First-principles data

[DFT (r2SCAN)] LiNiCoO4 (Imma): shear modulus = 82 GPa, Young's modulus = 212 GPa
[r²SCAN+rVV10] HgGa4As4Se (R3m): shear modulus = 38 GPa, Young's modulus = 97 GPa